Calculated properties

LaY$_3$HfZr$_3$O$_{14}$ (R$\bar{3}$m) | DFT (r2SCAN) | enthalpy of mixing ΔH$_{mix}$ from the R$\bar{3}$m end members LaY$_3$Hf$_4$O$_{14}$ and LaY$_3$Zr$_4$O$_{14}$ -0.291 meV/atom